Computed values

ZrTiO4 (space group P2/c) / r2SCAN meta-GGA / density 4.37 g/cm³ / energy above competing phases 50 meV/atom / cohesive energy 7.11 eV/atom; vs observed: ZrTiO4 (orthorhombic, Pbcn): density 5.15 g/cm³ (theoretical density from unit cell)
Ca4YScN4 (space group P-3m1) / r2SCAN meta-GGA / density 3.07 g/cm³ / energy above competing phases 59 meV/atom / cohesive energy 4.87 eV/atom / states at Fermi level 0.14 per eV per atom
rhombohedral Mg2Cr3VO8 (space group R-3m) / r2SCAN+U / density 4.35 g/cm³ / energy above competing phases 6 meV/atom
Ag3IO6 (space group C2/m) / r2SCAN meta-GGA / density 6.41 g/cm³ / energy above competing phases 62 meV/atom / cohesive energy 2.87 eV/atom / states at Fermi level 0.30 per eV per atom
ZrCo3Ge2 (space group C2/m) / r2SCAN meta-GGA / density 8.21 g/cm³ / energy above competing phases 65 meV/atom / cohesive energy 4.94 eV/atom / states at Fermi level 0.45 per eV per atom
monoclinic Lu7BiMo4O24 (space group P2) / r2SCAN+U / density 8.41 g/cm³ / energy above competing phases 10 meV/atom
hexagonal Hf2AuC (space group P6_3/mmc) / r2SCAN meta-GGA / density 14.35 g/cm³ / energy above competing phases 66 meV/atom / cohesive energy 6.72 eV/atom / states at Fermi level 0.74 per eV per atom
tetragonal FeCo5Ga4 (space group P4/mmm) / r2SCAN meta-GGA / density 8.98 g/cm³ / energy above competing phases 14 meV/atom / cohesive energy 4.17 eV/atom / states at Fermi level 0.26 per eV per atom
CaMg3Ge4As8 (space group P-4) / r2SCAN+rVV10 / density 4.12 g/cm³ / energy above competing phases 106 meV/atom / cohesive energy 3.39 eV/atom
Ga6GeAs4Te5 (space group Imm2) / r2SCAN meta-GGA / density 5.45 g/cm³ / energy above competing phases 41 meV/atom / cohesive energy 3.06 eV/atom
triclinic V2W2O11 (space group P-1), spin-unpolarized / r2SCAN+U / density 5.50 g/cm³
tetragonal ZrCd (space group P4/mmm) / r2SCAN meta-GGA / density 7.84 g/cm³ / cohesive energy 3.53 eV/atom / states at Fermi level 0.576 per eV per atom
Mg2SeS (space group R-3m) / r2SCAN+rVV10 / density 3.50 g/cm³ / energy above competing phases 34 meV/atom / cohesive energy 3.90 eV/atom
orthorhombic TiGeVO6 (space group Pna2_1) / r2SCAN+U / density 5.07 g/cm³ / energy above competing phases 28 meV/atom
tetragonal Pd5BH4 (space group I4) / r2SCAN meta-GGA / density 9.72 g/cm³ / energy above competing phases 67 meV/atom / cohesive energy 3.69 eV/atom / states at Fermi level 0.20 per eV per atom
rhombohedral Pb2PoTe (space group R-3m) / r2SCAN+rVV10 / density 8.86 g/cm³ / energy above competing phases 3 meV/atom / cohesive energy 3.20 eV/atom
tetragonal MgSiTe5 (space group I-4) / r2SCAN+rVV10 / density 5.12 g/cm³ / energy above competing phases 46 meV/atom / cohesive energy 3.03 eV/atom
monoclinic CdZn2I6 (space group Pc) / r2SCAN+rVV10 / density 4.37 g/cm³ / energy above competing phases 30 meV/atom / cohesive energy 2.15 eV/atom
MnP-type NiGe / r2SCAN meta-GGA / density 8.20 g/cm³ / energy above competing phases -38 meV/atom / cohesive energy 4.53 eV/atom / states at Fermi level 0.29 per eV per atom
orthorhombic ZrWRe2N6 (space group C222_1), spin-unpolarized / r2SCAN meta-GGA / density 10.63 g/cm³ / cohesive energy 6.47 eV/atom
chalcopyrite-type ZnGeP2 / r2SCAN meta-GGA / density 4.17 g/cm³ / energy above competing phases -42 meV/atom / cohesive energy 3.32 eV/atom; vs observed: density 4.04 g/cm³ (chalcopyrite, 298 K)
tetragonal K8Ag4InAl3As8 (space group P-42m) / r2SCAN+rVV10 / density 4.28 g/cm³ / energy above competing phases 83 meV/atom / cohesive energy 2.92 eV/atom / states at Fermi level 0.02 per eV per atom
tetragonal Ta5MnFe6Sb6 (space group P-4m2) / r2SCAN meta-GGA / density 10.82 g/cm³ / cohesive energy 4.93 eV/atom / states at Fermi level 0.121 per eV per atom
triclinic Pb3Ti4SnW4O24 (space group P1) / r2SCAN meta-GGA / density 7.62 g/cm³ / energy above competing phases 27 meV/atom / cohesive energy 6.09 eV/atom
ZnH2 (space group Cmce) / rev-vdW-DF2 / density 3.33 g/cm³ / energy above competing phases 298 meV/atom
BaLaScZrO6 (space group P21/m) / DFT-LDA / density 6.27 g/cm³ / energy above competing phases 35 meV/atom
α-PbO2-type SnO2 / r2SCAN+rVV10 / density 7.08 g/cm³ / energy above competing phases 13 meV/atom / cohesive energy 4.99 eV/atom; vs observed: SnO2 (cassiterite, P42/mnm): density 6.95 g/cm³ (single crystal); SnO2 (rutile, P42/mnm): cohesive energy 330 kcal/mol, or 4.77 eV per atom
monoclinic Sr2HfTaO6 (space group P2_1/c) / r2SCAN+rVV10 / density 7.91 g/cm³ / energy above competing phases 60 meV/atom / cohesive energy 7.02 eV/atom / states at Fermi level 0.22 per eV per atom
orthorhombic W2IrB6 (space group Cmcm) / r2SCAN meta-GGA / density 12.32 g/cm³ / energy above competing phases -13 meV/atom / cohesive energy 7.03 eV/atom / states at Fermi level 0.17 per eV per atom
triclinic C10H8B2F2 (space group P-1) / r2SCAN+D4 / density 1.42 g/cm³ / energy above competing phases 263 meV/atom
orthorhombic TbReCo (space group Cmcm) / r2SCAN meta-GGA / density 13.01 g/cm³ / states at Fermi level 0.67 per eV per atom
TcO3 (space group Pm-3m) / r2SCAN meta-GGA / density 4.66 g/cm³ / cohesive energy 5.14 eV/atom / states at Fermi level 0.239 per eV per atom